PtSi2 (space group Pnnm) by GGA-PBEsol → density of states within about 0.4 eV of the Fermi level 0.318 states/eV per atom
TiIrCo4 (space group F-43m), substitutional Nb impurity at the Ti site (Nb_Ti), with 12.5% niobium by BEEF-vdW → density of states within about 0.4 eV of the Fermi level 1.237 states/eV per atom, spin polarisation near the Fermi level -56.11 %, net spin moment of the cell 46.72 μB, largest spin moment on one atom 1.487 μB
orthorhombic KCNS(010) surface, t_film = 16.4 Å by r²SCAN → calculated smallest direct gap 4.683 eV
NaCdAs (space group F-43m), (110) surface, 4.6 Å film by r²SCAN → mean distance to the nearest neighbour 2.743 Å, distance between the film's outermost nuclei 3.282 Å, shortest distance between two atoms 2.630 Å
AgCdGaTe3 (space group Cm), (010) surface, 4.4 Å film by HSE → calculated band gap 2.56 eV
Co2Pd3Pt5Cu6 (space group P1) by PET-OMat-S (machine-learned potential) → bulk modulus 177 GPa
Na3Ba3PBi2(10-10) surface (space group P-62m), t_film = 21.7 Å by r²SCAN → electron affinity 2.32 eV
Nb2Ru, (001) film, about 10 Å thick, with V for the outermost Nb by DFT-LDA → net moment 0.66 μB/atom
NbMoWSe6 (space group Cm) by HSE06+D3(BJ) → density of states within about 0.4 eV of the Fermi level 0.275 states/eV per atom
SrMgZn2F8 (space group Cmmm) by HISS → calculated band gap 8.38 eV
Ag3InSn2(010) surface (space group Cmcm), t_film = 8.5 Å by r²SCAN → calculated band gap 0.00 eV
Sc8PdCu2(110) surface (space group C2/m), t_film = 13.4 Å by GGA-PBEsol → density of states within about 0.2 eV of the Fermi level 1.299 states/eV per atom
lanthanum yttrium sulfide (LaYS3) (space group P21/m) by HSE → shortest distance between two atoms 2.625 Å
orthorhombic ruthenium diboride(100) surface, t_film = 8.6 Å by GGA-PBEsol → density of states within about 0.2 eV of the Fermi level 0.293 states/eV per atom
BaSrCrO4(010) surface (space group P21/m), t_film = 14.4 Å by r²SCAN → electron affinity 2.42 eV
MoPt3Ni3(0001) surface (space group P63/m), t_film = 10.7 Å by GGA-PBEsol → density of states within about 0.2 eV of the Fermi level 0.967 states/eV per atom
HgSnBi2, film with its surfaces parallel to the (11-20) planes, thickness ≈ 9 Å, indexed as {110} in the underlying cubic cell, Cd substituted for the outermost Hg by GGA-PBEsol → work function 4.31 eV
MgCd5ZnTe7 (space group R3m), neutral vacant Te site (Va_Te) (site 6 of 7), 42 atoms per supercell by HSE12s → calculated widest gap near the Fermi level 1.704 eV, calculated gap between filled and empty levels 1.704 eV
LaZnAl (space group Imm2), neutral antisite Zn on the La sublattice (Zn_La) (site 1 of 2), supercell size: 24 atoms, reference: pure elements by PET-MAD-S 1.6 (machine-learned potential) → defect formation energy 2.08 eV
Sr2Au3Ga (space group Pmm2) by r2SCAN+SOC → volume 25.1 Å³/atom
minium (red lead), substitutional P impurity at the O site (P_O) (site 2 of 2), site fraction 1/16 by GGA-PBEsol → substitution energy 3.97 eV
Co5Pt6Cu(010) surface (space group Cmmm), t_film = 11.4 Å by GGA-PBEsol → density of states within about 0.2 eV of the Fermi level 1.173 states/eV per atom, spin polarisation near the Fermi level -64.22 %, largest spin moment on one atom 2.063 μB
Sc4Bi2O (space group I4/mmm) by r²SCAN (remark: doubtful: it relaxed to a cell whose proportions differ from the given one's by over 8%) → elastic constant C33 77.12 GPa, elastic constant C44 31.49 GPa, Poisson's ratio (Hill average) 0.287, longitudinal speed of sound in a polycrystal 4.386 km/s, transverse speed of sound in a polycrystal 2.397 km/s, elastic Debye temperature 288.0 K
B1 gallium nitride, substitutional Al impurity at the Ga site (Al_Ga), with 3.7% aluminum by r²SCAN → calculated widest gap near the Fermi level 1.252 eV, calculated gap between filled and empty levels 1.252 eV; vs observed: undoped GaN (hexagonal): band gap = 3.4 eV (298 K, direct, approximate)
Rb2SrCaAs2 (space group P-4m2), neutral vacant Sr site (Va_Sr), 24 atoms per supercell by HSE → calculated widest gap near the Fermi level 0.784 eV, calculated gap between filled and empty levels 0.000 eV, net spin moment of the cell 2 μB, largest spin moment on one atom 0.200 μB
PtAu(100) surface (space group Cmmm), t_film = 9.7 Å by HSE → calculated band gap 0.00 eV; vs observed: bulk Au0.5Pt0.5 (alloy): band gap = 0 eV (metallic, no gap)
TiPdGe (space group F-43m), neutral Ti vacancy, 48-atom cell, from the pure elements by HSE (remark: doubtful: it includes the strain energy of another functional's geometry) → defect formation energy 4.28 eV
CoPd8 (space group I4/mmm) by PET-OMat-S (machine-learned potential) → elastic constant C44 78.02 GPa, highest zone-centre vibration of the computed cell 200.9 cm⁻¹, Poisson's ratio (Hill average) 0.354, longitudinal speed of sound in a polycrystal 4.476 km/s, transverse speed of sound in a polycrystal 2.128 km/s, elastic Debye temperature 289.6 K
MoReS3Se (space group P2/m), isolated sheet, 3-layer stack by DFT-LDA (remark: doubtful) → work function 4.80 eV
VAl4O7 (space group Cmcm) by r²SCAN → largest spin moment on one atom 2.405 μB
Pd2NiAu3Sn6(110) surface (space group C2/m), t_film = 12.1 Å by GGA-PBEsol → calculated band gap 0.00 eV
NiCu2Al(11-20) surface (space group R3m), t_film = 5.2 Å by HSE → work function 4.03 eV